r2SCAN meta-GGA predicts that Li2SiSeO6 [R3] has a K_0 of 111 GPa.
GGA-PBEsol gives ordered In0.5Ga0.25Al0.25Sb [Amm2] a K_0 of 46 GPa.
PET-MAD-S 1.6 (machine-learned potential) predicts that Be3Hg2S4Se [I-4m2] has a K_0 of 76 GPa.
GGA-PBEsol gives TiB12 [Fm-3m] (fixed HfB12 cell) a K_0 of 220 GPa.